Simulation summary

- monoclinic Rb₂BaThS₄ [P2/m], at the lattice parameters of Rb₂BaThSe₄: HISS calculated Eg (direct) 3.667 eV